Crystal; Space group; Case; Theory; Remark; H–Ge bond length at the defect (64-site supercell, single k-point) [Å]
diamond-cubic Ge; Fd-3m, #227; hydrogen–tin defect pair (H_i–Sn_Ge), at the experimental lattice parameters, charge state -1, C_3v symmetry; HSE06; the cell may be too small; 1.653